Calculated properties

Formula; Space group; System; Functional; Remark; Result
BaSrRhNiO6; F-43m; -; DFT-PBEsol; doubtful; "mean distance to the nearest neighbour 2.115 Å; lattice constant a 7.821 Å"
trigonal PtZn2; P-3m1, no. 164; on the lattice of PtAu2; DFT-r2SCAN; -; "mean distance to the nearest neighbour 2.728 Å; mean distance from the Zn site to its 12 nearest neighbours 2.906 Å"
orthorhombic C4Si3Ti; Pmm2, no. 25; +1% biaxial strain in the (001) plane, other dimensions held; DFT-r2SCAN; -; "mean distance to the nearest neighbour 1.916 Å; shortest distance from Ti to its first shell of neighbours 2.019 Å; longest distance from Ti to its first shell of neighbours 2.049 Å"
monoclinic Ge3Si4Sn; Cm, no. 8; -3% biaxial strain in the (001) plane, other dimensions held; DFT-PBEsol; -; "mean distance to the nearest neighbour 2.362 Å; shortest distance from Ge to its first shell of neighbours 2.324 Å; longest distance from Ge to its first shell of neighbours 2.576 Å"
GeSiO4; Cmmm; +1.6% biaxial strain in the (010) plane, other dimensions held; DFT-r2SCAN; -; "mean distance to the nearest neighbour 1.827 Å; shortest distance from Si to its first shell of neighbours 1.810 Å; longest distance from Si to its first shell of neighbours 1.827 Å"
rhombohedral GePt2SiTi2; R3m, no. 160; -3% biaxial strain in the (0001) plane, other dimensions held; DFT-r2SCAN; -; "mean distance to the nearest neighbour 2.496 Å; shortest distance from Ge to its first shell of neighbours 2.508 Å; longest distance from Ge to its first shell of neighbours 2.565 Å"
monoclinic Al3Ni; C2/m, no. 12; +2% uniaxial strain along [100], other dimensions held; DFT-r2SCAN; -; "mean distance to the nearest neighbour 2.582 Å; shortest distance from Al to its first shell of neighbours 2.558 Å; longest distance from Al to its first shell of neighbours 2.866 Å"
tetragonal F5HgRb2; P4/mmm, no. 123; on the lattice of Cs2HgF5; DFT-r2SCAN; -; "mean distance to the nearest neighbour 2.399 Å; mean distance from the Rb site to its 10 nearest neighbours 3.215 Å"
orthorhombic AgLiSe; Cmme, no. 67; on the lattice of LiAgS; DFT-HSE06; -; "mean distance to the nearest neighbour 2.447 Å; mean distance from the Se site to its 6 nearest neighbours 2.447 Å"
Mo4W5; P-3m1; +1.5% shear strain between [1-100] and [0001]; DFT-r2SCAN; -; "mean distance to the nearest neighbour 2.730 Å; shortest distance from Mo to its first shell of neighbours 2.728 Å; longest distance from Mo to its first shell of neighbours 2.753 Å"
3R-NbS2; R3m, no. 160; +1.5% shear strain between [11-20] and [1-100]; r2SCAN+D3(BJ); -; "mean distance to the nearest neighbour 2.467 Å; shortest distance from Nb to its first shell of neighbours 2.466 Å; longest distance from Nb to its first shell of neighbours 2.479 Å"
trigonal AlSnTe3; P-31m, no. 162; +2% biaxial strain in the (0001) plane, other dimensions held; r2SCAN+rVV10; -; "mean distance to the nearest neighbour 2.796 Å; shortest distance from Te to its first shell of neighbours 2.791 Å; longest distance from Te to its first shell of neighbours 2.874 Å"